Calculated properties

With MS1, we obtain for Ti₃Si (#223) a computed band gap of 0.0 eV.